{"formula": "Ca12Bi4PN3", "sg": "Im-3m", "xc": "r2SCAN+rVV10", "mean electron effective mass [electron masses]": 0.30}
{"formula": "Na2Mn3O7", "sg": "P-1", "xc": "r2SCAN+U", "mean electron effective mass [electron masses]": 2.30}
{"formula": "BiSnF7", "sg": "P21/c", "xc": "DFT-r2SCAN", "mean electron effective mass [electron masses]": 1.00}
{"formula": "CaSiO3", "sg": "P21/c", "xc": "DFT-r2SCAN", "mean electron effective mass [electron masses]": 0.48}
{"formula": "C13H11N", "sg": "Pc", "xc": "r2SCAN+rVV10", "mean electron effective mass [electron masses]": 4.20}
{"formula": "Sr2PaVS6", "sg": "P21/c", "xc": "DFT-r2SCAN", "mean electron effective mass [electron masses]": 5.00}
{"formula": "C26H18N6O12", "sg": "P-1", "xc": "r2SCAN+rVV10", "mean electron effective mass [electron masses]": 11.00}
{"formula": "CsRb3Ag2Sb2", "sg": "Pm", "xc": "r2SCAN+rVV10", "mean electron effective mass [electron masses]": 0.42}
{"formula": "KGaOS", "sg": "Pmc21", "xc": "DFT-r2SCAN", "mean electron effective mass [electron masses]": 0.33}
{"formula": "Rb4Cu2BiAs", "sg": "Amm2", "xc": "r2SCAN+rVV10", "mean electron effective mass [electron masses]": 0.29}
{"formula": "AgBO2", "sg": "Cc", "xc": "DFT-r2SCAN", "mean electron effective mass [electron masses]": 0.85}
{"formula": "Sr2TeSe", "sg": "R3m", "xc": "r2SCAN+rVV10", "mean electron effective mass [electron masses]": 0.55}
{"formula": "perovskite SrTaO2N", "sg": "I4/mcm", "xc": "DFT-r2SCAN", "mean electron effective mass [electron masses]": 0.50}
{"formula": "BaSn(AsO4)2", "sg": "C2/m", "xc": "DFT-r2SCAN", "mean electron effective mass [electron masses]": 0.48}
{"formula": "ScGeMoO6", "sg": "P42nm", "xc": "r2SCAN+U", "mean electron effective mass [electron masses]": 5.70}
{"formula": "C12H17Cl2NO4", "sg": "P-1", "xc": "r2SCAN+rVV10", "mean electron effective mass [electron masses]": 6.60}